* SrSc2Pt3 [Pnma], (001) face: DFT (r2SCAN) surface energy σ 1.0 J/m^2
* AgCd15Be8O24 [P1], (-131) face: DFT (r2SCAN) (remark: may be polar) surface energy σ 0.9 J/m^2
* La4Ir6O19 [I23], (321) face: DFT (r2SCAN) surface energy σ 1.4 J/m^2
* CuHg2InSe4 [Cm], (20-1) face: DFT (r2SCAN) surface energy σ 0.2 J/m^2
* Zr5Si4 [P41212], (221) surface: DFT (r2SCAN) surface energy σ 1.9 J/m^2
* Cs2Sb3Te6 [C2/m], (110) face: r²SCAN+rVV10 surface energy σ 0.2 J/m^2
* Ru7B3 [P63mc], (21-30) face: DFT (r2SCAN) surface energy σ 2.8 J/m^2
* Sc2MgHg [Fm-3m], (331) face: DFT (r2SCAN) surface energy σ 1.2 J/m^2
* Zr3N2 [R-3c], (11-20) face: r²SCAN+rVV10 surface energy σ 2.6 J/m^2
* TaPd6Cd [P4/mmm], (001) face: DFT (r2SCAN) surface energy σ 1.3 J/m^2
* Hf2Pt3Zn [P4mm], (111) face: DFT (r2SCAN) surface energy σ 1.7 J/m^2
* V5GeSi2 [Fmmm], (011) surface: DFT (r2SCAN) surface energy σ 2.5 J/m^2
* Cd2TeS [P3m1], (10-10) face: r²SCAN+rVV10 surface energy σ 0.3 J/m^2
* Nb5Mo [C2/m], (20-1) face: DFT (r2SCAN) surface energy σ 2.5 J/m^2
* As2TeSe2 [C2/m], (100) face: DFT (r2SCAN) surface energy σ 0.1 J/m^2
* Ti3Ru4Si [R-3m], (10-10) face: DFT (r2SCAN) surface energy σ 3.0 J/m^2